DFT results

Formula; Symmetry; Case; Functional; Remark; Result
AuGaLi2; F-43m, no. 216; monocrystalline, zero surface specularity, mean over crystallographic orientations; RPBE + a Boltzmann size-effect model; "not checked against measurements; its bulk resistivity comes from a calculation that missed its lab check"; "square-wire resistivity at 295 K (5 nm wide) 28.9 μΩ cm; square-wire resistivity at 295 K (10 nm wide) 19.6 μΩ cm; square-wire resistivity at 295 K (20 nm wide) 15.0 μΩ cm; square-wire resistivity at 295 K (50 nm wide) 12.3 μΩ cm"
CaNi2Ge2; I4/mmm; (110) top surface, current along [1-10], single crystal with fully diffuse surfaces; r2SCAN + a Boltzmann size-effect model; "not checked against measurements; its bulk resistivity comes from a calculation that missed its lab check"; "square-wire resistivity at 295 K (5 nm wide) 34.9 μΩ cm; square-wire resistivity at 295 K (10 nm wide) 27.2 μΩ cm; square-wire resistivity at 295 K (20 nm wide) 23.3 μΩ cm"
half-Heusler CuMgSn; -; (111)-oriented single crystal, current direction [10-1], completely diffuse boundary scattering at the surfaces; r2SCAN + a Boltzmann size-effect model; "not checked against measurements; its bulk resistivity comes from a calculation that missed its lab check"; "square-wire resistivity at 295 K (5 nm wide) 28.7 μΩ cm; square-wire resistivity at 295 K (10 nm wide) 17.1 μΩ cm; square-wire resistivity at 295 K (20 nm wide) 11.2 μΩ cm"
Al3Cu2; P-3m1, no. 164; (0001)-oriented single crystal, current direction [11-20], completely diffuse boundary scattering at the surfaces; r2SCAN + a Boltzmann size-effect model; "not checked against measurements; its bulk resistivity comes from a calculation that missed its lab check"; "square-wire resistivity at 295 K (5 nm wide) 35.3 μΩ cm; square-wire resistivity at 295 K (10 nm wide) 20.6 μΩ cm; square-wire resistivity at 295 K (20 nm wide) 13.2 μΩ cm"
molybdenum (Mo); Im-3m, no. 229; (111)-oriented single crystal, current direction [10-1], completely diffuse boundary scattering at the surfaces; r2SCAN + a Boltzmann size-effect model; not checked against measurements; "square-wire resistivity at 295 K (5 nm wide) 18.2 μΩ cm; square-wire resistivity at 295 K (10 nm wide) 11.7 μΩ cm; square-wire resistivity at 295 K (20 nm wide) 8.43 μΩ cm"
TiRh3; Pm-3m; (001) top surface, current in that plane and perpendicular to [100], single crystal with fully diffuse surfaces; r2SCAN + a Boltzmann size-effect model; "not checked against measurements; its bulk resistivity comes from a calculation that missed its lab check"; "square-wire resistivity at 295 K (5 nm wide) 25.5 μΩ cm; square-wire resistivity at 295 K (10 nm wide) 18.8 μΩ cm; square-wire resistivity at 295 K (20 nm wide) 15.3 μΩ cm"
AlB2-type MgB2; P6/mmm; averaged over orientations, single crystal with fully diffuse surfaces; RPBE + a Boltzmann size-effect model; "not checked against measurements; its bulk resistivity comes from a calculation that missed its lab check"; "square-wire resistivity at 295 K (5 nm wide) 25.8 μΩ cm; square-wire resistivity at 295 K (10 nm wide) 16.4 μΩ cm; square-wire resistivity at 295 K (20 nm wide) 11.4 μΩ cm; square-wire resistivity at 295 K (50 nm wide) 8.41 μΩ cm"
NbPd2; Immm, no. 71; (111)-oriented single crystal, current direction [1-10], completely diffuse boundary scattering at the surfaces; r2SCAN + a Boltzmann size-effect model; "not checked against measurements; its bulk resistivity comes from a calculation that missed its lab check"; "square-wire resistivity at 295 K (5 nm wide) 24.5 μΩ cm; square-wire resistivity at 295 K (10 nm wide) 17.4 μΩ cm; square-wire resistivity at 295 K (20 nm wide) 13.8 μΩ cm"